Q: What does transition-state theory on optB88-vdW//r2SCAN+rVV10 give for the reaction Mo(PhEt)2 → C16H19Mo* + H* (by C-H scission; Mo(PhEt)2 = bis(ethylbenzene)molybdenum) at a full inhibitor layer of 3-hexyne (bound by hexyne → C6H9* + ½ H2; 3.3 per nm²) on Mo (110), bare (1.54 nm² periodic slab, gas held at 10 Pa) (remark: not checked against measurements; with estimated vibrations)?
A: The activation energy for reaction out of the adsorbed state from the Arrhenius equation at 250 °C is 1.92 eV, the lg(k/s⁻¹) for the reaction starting from the adsorbed state, 250 °C is -6.1 and the log10(k_−1/s⁻¹) for the reverse step at 250 °C is 5.1.

Q: What does PBEsol give for Mg-substituted polar orthorhombic Hf₀.₅Zr₀.₅O₂ with Mg on 3.12% of cation sites and 1.56% of the O sites vacant to compensate it ((111) epitaxial film, +2% biaxial strain, alloy modeled by one Zr₁₆Hf₁₅MgO₆₃ SQS) (remark: not checked against measurements)?
A: The unit-cell dimension a is 5.282 Å, the cell parameter b is 5.079 Å and the cell length c is 5.095 Å.

Task: estimate the transition-state theory on rev-vdW-DF2//r2SCAN+rVV10 result for the reaction [C6H17N2Si]* + RuCp2 → C5H5* + [C6H17N2Si]Ru(C5H5)* (RuCp2 = bis(cyclopentadienyl)ruthenium) at a full inhibitor layer of bis(dimethylamino)dimethylsilane (bound by SiMe2(NMe2)2 → SiC6H17N2* + ½ H2; 1.9 per nm²) on Ru (0001), bare (1.57 nm² periodic slab, gas held at 10 Pa) (remark: not checked against measurements; an unconfirmed saddle; with estimated vibrations).
Answer: lg(k/s⁻¹) for the reaction starting from the adsorbed state, 250 °C -9.8

Q: What does r2SCAN+rVV10 give for the band of the torsion of CH3 bonded to C (one mode per cell) at the reacting site after the step O-H* + Si(nPr)Cl3 → O-Si(nPr)Cl2* + HCl on α-cristobalite SiO₂(101) slab bearing 4.9 single silanols (≡Si-OH) per square nanometer of surface (slab model with a cell area of 1.6 nm²) (remark: the product may have lower forms; less sure, as it couples to atoms that were held)?
A: The fraction of the band's vibrational character from the assigned motion is 77 %.

Task: estimate the r2SCAN+rVV10 result for Ca-substituted polar orthorhombic Hf₀.₅Zr₀.₅O₂ with Ca on 6.25% of cation sites and 3.12% of the O sites vacant to compensate it (ε_biax = -2%, (001) film, one Hf₁₅Zr₁₅Ca₂O₆₂ SQS, monodomain, axes: 1 long, 3 along P (P = 0 in fluorite)) (remark: not checked against measurements).
Answer: elastic constant C44 87 GPa, elastic constant C55 84 GPa and elastic constant C66 121 GPa

Task: estimate the r2SCAN result for the jump of one host Ru atom into a neighboring Ru vacancy in Ru2Si (Pnma) (2.75 Å jump with fractional vector -0.35, 0, 0.28, from the 4c Ru site whose nearest neighbor is Si at 2.45 Å to the 4c Ru site whose nearest neighbor is Si at 2.44 Å) (remark: not checked against measurements; may depend on the cell's size).
Answer: migration barrier 1.60 eV and backward hop barrier 1.41 eV

Q: What does r2SCAN+rVV10 give for a surface Mg atom (bonded to 5 O; level with the surface's top heavy atom; one of 16 alike) of bare MgO(100)?
A: The Mg-O bond length (min) is 2.08 Å and the Mg-O bond length (max) is 2.10 Å.

Task: estimate the ωB97M-V//ωB97X-D3(BJ) result for gaseous GeCl4(py) (name: tetrachloro(pyridine)germanium).
Answer: adiabatic minus vertical energy of the anion (relaxed anion is a loose complex of fragments) -1.73 eV

Task: estimate the binary-encounter-Bethe (BEB) theory on Hartree-Fock orbitals with an ωB97M-V threshold result for gaseous MgS (name: magnesium monosulfide) (remark: not checked against measurements).
Answer: peak electron-impact TICS 10.3 Å² and electron energy E_max at peak ionization cross section 42 eV

Q: What does HSE06 give for Mg on Ga's site next to interstitial H in β-Ga2O3 (C2/m) (charge +1, spin 1/2, on the Ga site with 6 O at a mean 2.00 Å, about C1 symmetry, nucleus: O with 3 Ga at 1.85 to 1.93 Å, 2.77 Å from the atom with the most spin)?
A: The oxygen-17 hyperfine interaction tensor eigenvalue closest to zero is 1.11 MHz, the ¹⁷O A-tensor eigenvalue of intermediate magnitude is 1.26 MHz, the principal component of A(¹⁷O) with the largest absolute value is -15.3 MHz and the core-polarization contribution to the ¹⁷O isotropic hyperfine coupling constant is 4.28 MHz.

Q: What does ωB97M-V/SMD//B3LYP-D4 give for the intermediate in the aqueous cleavage of the In-N bond of In(OH)2(H2O)-NHIn(OH)2(H2O) (a cluster model of InN) by H2O2 (keeping its O-O bond) (3 further explicit waters, etchant at 1 mol/L, a path on which the metal first binds the new group; at this point: with the bond whole and a new group other than water on the metal)?
A: The Wiberg bond index of the In–N bond to the leaving group is 0.47, the IAO charge on the central In atom is 1.56 e and the leaving-nitrogen IAO charge is -1.01 e.

Task: estimate the ωB97X-D3(BJ) result for the gas-phase reaction Ru(dmbd)(CO)2 + Si(OH)(NH2)3 → RuH(OSi(NH2)3)(dmbd)(CO)2 (second reactant: a molecular model of a silanol on nitride; surface modeled: silicon nitride; dmbd: 2,3-dimethylbutadiene) (remark: the new group bends back onto the metal, which a surface may not allow; the path may end in a higher isomer of the product).
Answer: separation in the product of the hydrogen and oxygen atoms whose bond was cleaved 3.74 Å, Mayer's bond order for the ruptured hydrogen-oxygen bond in the reaction product 0.03, length of the newly formed Ru–H bond in the product 1.59 Å, Ru–H Mayer bond order in the product (new bond) 0.90, length of the newly formed Ru–O bond in the product 2.18 Å and Ru–O Mayer bond order in the product (new bond) 0.46